Computed values

## gas-phase reaction TeHI → TeH + I
r2SCAN-D4//PBE0-D3(BJ) results
remark: spin-orbit coupling is treated only roughly
BDE at 298 K: 155.5 kJ/mol

## the gas-phase reaction MoCpMe(CO)3 → MoCpMe(CO)2 + CO
CCSD(T)//PBE0-D3(BJ) results
BDE at 298 K: 150.9 kJ/mol

## gas-phase reaction Cu(acac)(PF3) → Cu(acac) + PF3, acac: acetylacetonato
ωB97M-V//PBE0-D3(BJ) results
remark: this method missed its lab check
BDE at 298 K: 127.6 kJ/mol
Gibbs energy change on reaction at 298 K and 1 bar: 84 kJ/mol
Gibbs energy change on reaction at 500 K and 1 bar: 51 kJ/mol
Gibbs energy change on reaction at 700 K and 1 bar: 20 kJ/mol

## gas-phase reaction GaF3(NH2Me) → GaF3 + MeNH2
PBE0-D3(BJ) results
remark: this method missed its lab check
BDE at 298 K: 165.3 kJ/mol
entropy of reaction, ΔS_rxn (T = 298 K, P = 1 bar): 147 J/(mol K)

## gas-phase reaction SiCl3(NH2) → SiCl2(NH2) + Cl
PBE0-D3(BJ) results
BDE at 298 K: 451.9 kJ/mol
entropy of reaction, ΔS_rxn (T = 298 K, P = 1 bar): 140 J/(mol K)

## gas-phase reaction GaCl2(NHMe) → GaCl2 + NHMe
ωB97M(2)//PBE0-D3(BJ) results
remark: not checked against measurements
BDE at 298 K: 342.0 kJ/mol

## gas-phase reaction Ag(NH2) → Ag + NH2
ωB97M-V//PBE0-D3(BJ) results
remark: not checked against measurements
BDE at 298 K: 188.2 kJ/mol
Gibbs energy change on reaction at 298 K and 1 bar: 156 kJ/mol
Gibbs energy change on reaction at 500 K and 1 bar: 134 kJ/mol
Gibbs energy change on reaction at 700 K and 1 bar: 111 kJ/mol

## gas-phase reaction TaEtF4 → TaF4 + Et
CCSD(T)//PBE0-D3(BJ) results
BDE at 298 K: 277.2 kJ/mol

## the gas-phase reaction AlMe2(NH2) → AlMe(NH2) + Me
PBE0-D3(BJ) results
remark: not checked against measurements
BDE at 298 K: 336.4 kJ/mol
entropy of reaction, ΔS_rxn (T = 298 K, P = 1 bar): 160 J/(mol K)

## gas-phase reaction SnH3I → SnH3 + I
ωB97M-V//PBE0-D3(BJ) results
BDE at 298 K: 259.9 kJ/mol
Gibbs energy change on reaction at 298 K and 1 bar: 223 kJ/mol
Gibbs energy change on reaction at 500 K and 1 bar: 197 kJ/mol
Gibbs energy change on reaction at 700 K and 1 bar: 172 kJ/mol

## gas-phase reaction Nb(tBu)Cl4 → NbCl4 + tBu
PBE0-D3(BJ) results
remark: not checked against measurements
BDE at 298 K: 107.7 kJ/mol
entropy of reaction, ΔS_rxn (T = 298 K, P = 1 bar): 199 J/(mol K)

## gas-phase reaction WCl5(NMe2) → WCl5 + NMe2
CCSD(T)//PBE0-D3(BJ) results
remark: not checked against measurements; spin-orbit coupling is treated only roughly
BDE at 298 K: 220.0 kJ/mol